Simulation summary

r²SCAN run on As3 Pt4 Sr2 Zn1 (P-4m2) finished: resistivity × MFP, worst axis = 29.0 ×10⁻¹⁶ Ω m²
r²SCAN run on Au1 Se4 Y5 (I4/m) (remark: metallic, and in good metals electrons carry most of the heat) finished: B/G = 1.74, longitudinal speed of sound = 4.53 km/s, transverse speed of sound = 2.58 km/s, vm = 2.87 km/s, Debye temp. = 294 K, minimum phonon thermal conductivity = 0.64 W/(m K)
r²SCAN run on Cu1 Ga2 Hf1 (Cmcm) finished: principal component of the electric field gradient at the hafnium site = -6.20 ×10²¹ V/m², EFG asymmetry (Hf) = 0.62, magnitude of e²qQ/h at the Hf site = 505 MHz, highest Hf NQR frequency = 104 MHz, principal component of the electric field gradient at the copper site = -2.79 ×10²¹ V/m², EFG asymmetry (Cu) = 0.02
r2SCAN+rVV10 run on Br4 In1 Rb2 Tl1 (P2/m) finished: ΔEf = -1.38 eV atom⁻¹